First-principles data

Crystal & Symmetry & Theory & Result \\
\hline
monoclinic C12H11ClN2O8 & C2/c & r²SCAN+rVV10 & mean electron effective mass 3.30 m_e \\
monoclinic Sc2Mn4Ni3C3 & C2/c & r²SCAN & electrons per atom (filled shells, Sc 3d) 1.9; band centre from the Fermi level (filled shells, Sc 3d) -2.76 eV; electrons per atom (filled shells, Mn 3d) 5.7; band centre from the Fermi level (filled shells, Mn 3d) -2.82 eV; electrons per atom (filled shells, Ni 3d) 8.8; band centre from the Fermi level (filled shells, Ni 3d) -2.00 eV \\
L12 YPd3 & - & r²SCAN & elastic constant (C11) 195 GPa; elastic constant (C12) 109 GPa; elastic constant (C44) 71.3 GPa \\
monoclinic BiP3O9 & P21/c & r²SCAN shifted to the HSE06 gap & refractive index at long wavelengths 1.72; electronic permittivity 2.96; refractive index at 589 nm 1.74; birefringence at long wavelengths 0.017; birefringence at 589 nm 0.018; Abbe number 50 \\
monoclinic CeVO4Cl & C2/m & r²SCAN & electrons per atom (filled shells, O 2p) 4.7; band centre from the valence band top (filled shells, O 2p) -2.41 eV; electrons per atom (filled shells, Cl 3p) 5.3; band centre from the valence band top (filled shells, Cl 3p) -1.00 eV \\
monoclinic Ag2InSe2S & Cc & r²SCAN+rVV10 & mean Bader charge (Ag) 0.40 e; mean Bader charge (In) 1.17 e; mean Bader charge (Se) -0.62 e; mean Bader charge (S) -0.73 e \\
triclinic C14H10CuN2O8 & P-1 & HSE & computed least direct gap 3.03 eV \\
Sr2ZrPd3As4 & P-4m2 & r²SCAN & interband ε2 (3 eV) 9.4; interband ε2 (5 eV) 8.0 \\